Computed values

Task: estimate the GGA-PBEsol result for V4C2InSn (space group P-6m2).
Answer: elastic constant C44 109.7 GPa, Poisson's ratio (Hill average) 0.251, longitudinal speed of sound in a polycrystal 6.450 km/s, transverse speed of sound in a polycrystal 3.719 km/s and elastic Debye temperature 522.6 K